Simulation summary

crystal & case & functional & remark & E$_{B}$(Al 2p3/2) (adsorbate-free surface E$_{vac}$ = 0, calibrated to one experimental line) [eV] \\
\hline
bare a-Al$_{2}$O$_{3}$ & surface Al atom (bonded to 3 O, and to Cl of the adsorbate; 0.2 Å below the adsorbate-free surface's top heavy atom) beside reacted ZrCl4 (split into Cl3Zr (on Al and O) and Cl (on Al)), θ = 0.90 nm⁻² & PBEsol ΔSCF on r²SCAN+rVV10 geometries & its lab check passed, but had no case like this; one small patch, and a learned potential made the glass; its calibration, in a metal, may not carry over; other products may be lower & 80.27 \\